Computed values

tetragonal Au2 Mg1 Mn1 (space group P4/mmm) by MACE-MPA-0 (machine-learned potential) → C44 54.67 GPa, Poisson's ratio (Voigt–Reuss–Hill average) 0.355, polycrystalline longitudinal sound velocity 3.441 km/s, polycrystalline shear wave velocity 1.631 km/s, Debye temperature ΘD from the average sound velocity 211.1 K
tetragonal Cu4 Sc1 Y5 (space group P4/mmm) by PET-OMat-S (machine-learned potential) → C44 35.42 GPa, Poisson's ratio (Voigt–Reuss–Hill average) 0.289, polycrystalline longitudinal sound velocity 4.224 km/s, polycrystalline shear wave velocity 2.301 km/s, Debye temperature ΘD from the average sound velocity 271.0 K